[RPBE//r2SCAN+rVV10] α-AlF3 (01-12) surface with one additional AlF3 unit on it, reaction Al(NH3)* + NH3(g) → Al(NH3)2* at the added Al atom (originally bonded to 5 F), 1.92 nm² surface cell (remark: not checked against measurements; a state may be metastable): ligand uptake energy (negative = exothermic) = -1.23 eV
[rev-vdW-DF2//r2SCAN+rVV10] clean a-Al2O3, reaction AlCl3* + PMe3(g) → AlCl3(PMe3)* at a top Al atom (originally bonded to 3 O), 1.11 nm² surface cell (remark: not checked against measurements; a state may be metastable; one patch of a glass that a learned potential made): ligand uptake energy (negative = exothermic) = -0.90 eV